DFT-PBEsol gives a neutral O vacancy (next to 2 Hf and 1 Sn) in Hf2TiSnO8 (space group Immm) (24-atom cell, from the pure elements) a formation energy of 4.71 eV.
RPBE predicts that chalcopyrite cadmium tin phosphide (space group #122) (remark: doubtful: the gap is so narrow that the bands may be inverted) has a hole mass (harmonic mean over directions) of 0.066 m_e.
DFT (r2SCAN) gives a (10-10) film of SnCu (about 7 Å thick, with Ta for the outermost Sn) a density of states within about 0.2 eV of the Fermi level of 1.002 states/eV per atom.
PW91 gives Mo substituting for Ta in K2TaNbO6 (space group P4/mmm) (1 in 4) a computed widest gap near the Fermi level of 1.313 eV and a computed gap between filled and empty levels of 0.000 eV. Experimentally, undoped KTa0.5Nb0.5O3 (alloy) has a band gap of 3.6 eV.